{"formula": "B2PSb", "sg": "P-4m2", "case": "at 2 GPa", "xc": "DFT-LDA", "m_e* [m₀]": 0.31}
{"formula": "magnesia", "case": "+1.6% uniaxial strain along [001], other dimensions held", "xc": "PBE+D3", "m_e* [m₀]": 0.35}
{"formula": "aluminum arsenide", "xc": "DFT (PBEsol)", "m_e* [m₀]": 0.31, "measured": "electron mass = 0.71 m_e (density-of-states, X minimum)"}
{"formula": "cubic ordered K0.25Li0.75Br", "sg": "#221", "xc": "PBE+D3", "m_e* [m₀]": 0.38}
{"formula": "KMgBi", "sg": "P4/nmm", "xc": "DFT-LDA", "m_e* [m₀]": 0.06}
{"formula": "In2AlAs2Sb", "sg": "I-4m2", "xc": "r2SCAN meta-GGA", "m_e* [m₀]": 0.04}
{"formula": "cubic BaCl2", "sg": "Fm-3m", "case": "at 6 GPa", "xc": "SCAN", "m_e* [m₀]": 0.88}
{"formula": "cubic InB3N4", "sg": "#215", "case": "-0.75% biaxial strain in the (001) plane", "xc": "PBEsol+D3", "m_e* [m₀]": 0.90}
{"formula": "hexagonal LiBaAs", "sg": "#187", "case": "at 1 GPa", "xc": "LDA (VWN)", "m_e* [m₀]": 0.12}
{"formula": "rock-salt sodium fluoride", "case": "at 3 GPa", "xc": "DFT (PBEsol)", "m_e* [m₀]": 0.56}
{"formula": "cubic Rb3AgBr4", "sg": "#221", "xc": "DFT (PBEsol)", "m_e* [m₀]": 0.31}
{"formula": "tetragonal AlBN2", "sg": "#115", "xc": "r2SCAN meta-GGA", "m_e* [m₀]": 0.42}
{"formula": "cubic cesium auride", "sg": "#221", "case": "-3.6% uniaxial strain along [001]", "xc": "PBE+D3(BJ)", "m_e* [m₀]": 0.24}
{"formula": "tetragonal ordered AlAs0.5Sb0.5", "sg": "#115", "xc": "DFT (PBEsol)", "m_e* [m₀]": 0.13}
{"formula": "quicklime", "case": "+1.6% uniaxial strain along [111], other dimensions held", "xc": "GLLB-SC", "m_e* [m₀]": 0.63, "measured": "unstrained CaO (phase not stated): electron mass = 0.5 m_e (700 K, Hall mobility)"}
{"formula": "zinc-blende boron arsenide", "case": "+3% biaxial strain in the (001) plane", "xc": "PBE+D3(BJ)", "m_e* [m₀]": 0.30}